Task: estimate the DFT-r2SCAN result for La2Co3Ni7 (Pmma).
Answer: magnetic moment per atom 0.62 μB/atom